DFT results

## SrBiO2(NO3) (Cm, #8)
r²SCAN results
elastic stiffness constant C46: -0.7 GPa

## Bi4Si3O12 (I-43d, #220)
r²SCAN results
elastic stiffness constant C11: 144 GPa
elastic stiffness constant C12: 26.0 GPa
elastic stiffness constant C44: 53.5 GPa

## MgAs4 (P41212)
r²SCAN results
elastic stiffness constant C11: 78.7 GPa
elastic stiffness constant C12: 36.5 GPa
elastic stiffness constant C13: 29.1 GPa
elastic stiffness constant C33: 96.4 GPa
elastic stiffness constant C44: 31.6 GPa
elastic stiffness constant C66: 39.7 GPa

## lithium beryllium antimonide LiBeSb (P63mc, #186)
r²SCAN results
elastic stiffness constant C11: 133 GPa
elastic stiffness constant C12: 30.5 GPa
elastic stiffness constant C13: 17.8 GPa
elastic stiffness constant C33: 127 GPa
elastic stiffness constant C44: 47.1 GPa

## strontium lanthanum niobium nitride Sr2LaNbN4 (Pmn21, #31)
r²SCAN results
elastic stiffness constant C44: 47.3 GPa
elastic stiffness constant C55: 43.1 GPa
elastic stiffness constant C66: 0.9 GPa

## Aurivillius-phase SrBi2Ta2O9 (Cmc21, #36)
r²SCAN results
elastic stiffness constant C11: 125 GPa
elastic stiffness constant C12: 48.4 GPa
elastic stiffness constant C13: 26.1 GPa
elastic stiffness constant C22: 238 GPa
elastic stiffness constant C23: 58.6 GPa
elastic stiffness constant C33: 210 GPa

## Zn3BeS4 (P-43m)
r²SCAN results
elastic stiffness constant C11: 119 GPa
elastic stiffness constant C12: 65.2 GPa
elastic stiffness constant C44: 56.2 GPa

## barium bismuth oxide Ba5Bi2O10 (Cc, #9)
r²SCAN results
elastic stiffness constant C11: 80.2 GPa
elastic stiffness constant C12: 32.8 GPa
elastic stiffness constant C13: 38.8 GPa
elastic stiffness constant C22: 86.6 GPa
elastic stiffness constant C23: 40.4 GPa
elastic stiffness constant C33: 161 GPa